NbOsAs (space group F-43m)
functional: GAM
calculated minimum direct energy gap: 1.483 eV

HfNbZnC (space group P-3m1)
functional: PBEsol
remark: without LO-TO splitting
maximum zone-center phonon frequency (no LO-TO splitting): 647 cm⁻¹

Pt$_{3}$VSe$_{2}$Te$_{6}$ (space group P3m1, No. 156)
functional: r2SCAN+rVV10
average volume per atom: 24.8 A^3/atom

SrYAl2Ga2 (space group Imm2)
functional: SevenNet-l3i5 (machine-learned potential)
K$_{0}$: 63 GPa

BaPdZn$_{2}$Ga (space group Imm2, No. 44), external pressure of 2 GPa
functional: vdW-DF-cx
calculated band gap E$_{g}$: 0.00 eV

ZrSi2O6 (space group P-31m)
functional: PET-MAD-S 1.6 (machine-learned potential)
remark: without LO-TO splitting
maximum zone-center phonon frequency (no LO-TO splitting): 830 cm⁻¹

BFCl$_{2}$ (space group Cmcm, No. 63), external pressure of 1.5 GPa
functional: rVV10
wavenumber of the lowest-lying optical phonon at the Brillouin zone centre (negative if imaginary): 48.28 cm⁻¹

Ca2LaGaN (space group P4/mmm)
functional: LDA
mean density of states in a window of roughly ±0.2 eV centred on E$_{F}$: 0.998 states/eV per atom

AgZn$_{2}$Ga (space group R3m, No. 160)
functional: LDA
wavenumber of the lowest-lying optical phonon at the Brillouin zone centre (negative if imaginary): 57.81 cm⁻¹

RhPtZnGa (space group Pmmm, No. 47)
functional: PBEsol
mean density of states in a window of roughly ±0.2 eV centred on E$_{F}$: 0.242 states/eV per atom
G$_{H}$: 75.07 GPa
E$_{Hill}$: 200.9 GPa
direction-averaged ω$_{p}$: 4.986 eV
orientation-averaged ρλ product: 16.13 10⁻¹⁶ Ω m²
Voigt-Reuss-Hill Poisson ratio ν$_{VRH}$: 0.338

Al$_{2}$Ga$_{2}$Sb$_{3}$P (space group Cmm2, No. 35)
functional: r2SCAN+rVV10
conduction-band effective mass: 0.15 mₑ

ZrIrCuIn (space group F$\bar{4}$3m, No. 216)
functional: HSE06
remark: without LO-TO splitting
maximum zone-center phonon frequency (no LO-TO splitting): 192 cm⁻¹

SnTiO3 (space group P21/m), +2.4% biaxial strain in the (010) plane, other dimensions held
functional: DSH
calculated minimum direct energy gap: 3.892 eV

BaCdPt$_{2}$Al (space group I$\bar{4}$m2, No. 119)
functional: PBEsol
remark: doubtful: it relaxed to a cell whose proportions differ from the given one's by over 8%
mean density of states in a window of roughly ±0.2 eV centred on E$_{F}$: 0.457 states/eV per atom
G$_{H}$: 21.46 GPa
E$_{Hill}$: 59.65 GPa
elastic constant C$_{11}$: 108.2 GPa
elastic constant C$_{12}$: 68.49 GPa
elastic constant C$_{13}$: 85.38 GPa

Ti6Al2O (space group Fm-3m)
functional: PBEsol
ΔH$_{f}$: -0.90 eV atom⁻¹

AgCuGa$_{2}$O$_{4}$ (space group P$\bar{6}$m2, No. 187), -1.2% equibiaxial strain in (0001)
functional: r2SCANh
calculated minimum direct energy gap: 2.606 eV

Ni$_{2}$AgGa (space group I4/mmm, No. 139)
functional: HSE06
average volume per atom: 12.9 A^3/atom

MoRu (space group P$\bar{6}$m2, No. 187)
functional: r2SCAN
intrinsic resistivity at 300 K: 17.8 micro-ohm cm

Na$_{2}$PbGeSe$_{4}$ (space group Cm, No. 8), +2.25% equibiaxial strain in (010)
functional: PBEsol
remark: without LO-TO splitting
maximum zone-center phonon frequency (no LO-TO splitting): 263 cm⁻¹

Ta$_{2}$Ru (space group P$\bar{3}$m1, No. 164)
functional: WC
ΔH$_{f}$: -0.27 eV atom⁻¹

GaAlBAs$_{3}$ (space group Imm2, No. 44)
functional: PBEsol
directionally averaged hole effective mass (harmonic mean): 0.173 mₑ
G$_{H}$: 52.28 GPa
E$_{Hill}$: 130.4 GPa
Voigt-Reuss-Hill Poisson ratio ν$_{VRH}$: 0.247
estimated Vickers hardness (empirical correlation): 7.895 GPa

MgTlF$_{3}$ (space group Pm$\bar{3}$m, No. 221), external pressure of 2 GPa
functional: PBEsol
wavenumber of the lowest-lying optical phonon at the Brillouin zone centre (negative if imaginary): 99.88 cm⁻¹
average electronic part of the relative permittivity: 3.315
isotropically averaged refractive index n(λ → ∞): 1.821
linear birefringence (e-ray index minus o-ray index): 0.000

YAuZnIn (space group F$\bar{4}$3m, No. 216), at the lattice parameters of ScAuZnIn
functional: r2SCAN
⟨d$_{NN}$⟩: 2.887 angstrom
mean Y-site bond distance (CN = 8): 2.887 angstrom

hexagonal Ga2S3 (space group P61), +2% biaxial strain in the (0001) plane
functional: r2SCAN+SOC
calculated band gap E$_{g}$: 2.28 eV
experiment: unstrained Ga2S3 (Cc): band gap 3.2 eV

Mg$_{3}$Zn$_{3}$S$_{2}$Te$_{4}$ (space group Cm, No. 8)
functional: HSE06
calculated band gap E$_{g}$: 2.22 eV

Ti$_{2}$ZnGe$_{3}$ (space group Amm2, No. 38), -1% equibiaxial strain in (100)
functional: r2SCAN
unit-cell edge length a: 3.694 angstrom
b-axis length: 3.634 angstrom
lattice constant c: 13.83 angstrom
mass density: 6.780 g/cc
⟨d$_{NN}$⟩: 2.609 angstrom
shortest Ti nearest-neighbour distance: 2.614 angstrom

Ac$_{4}$N$_{2}$S$_{3}$ (space group C2/m, No. 12)
functional: HSE06
calculated band gap E$_{g}$: 2.27 eV

CO$_{2}$ (space group C2, No. 5), -2% equibiaxial strain in (001)
functional: optB88-vdW
E$_{strain}$: 6.531 meV per atom
average of the two in-plane principal stresses (tension taken as positive): -5.691 GPa

Hf$_{2}$ZrTi$_{3}$N$_{6}$ (space group C2/m, No. 12), ε = +1.6% along [100], all other strain components zero
functional: rev-vdW-DF2
mean density of states in a window of roughly ±0.4 eV centred on E$_{F}$: 0.407 states/eV per atom

Mg2AgInSe4 (space group I-42m)
functional: optB86b-vdW
calculated band gap E$_{g}$: 1.16 eV

K3BO3 (space group P63/m), on the lattice of Tl3BO3
functional: r2SCAN
remark: without LO-TO splitting
maximum zone-center phonon frequency (no LO-TO splitting): 1284 cm⁻¹

Ga$_{2}$BP$_{3}$ (space group Cmc2$_{1}$, No. 36), ε_[010] = +1.5%, uniaxial
functional: PBEsol
calculated minimum direct energy gap: 1.234 eV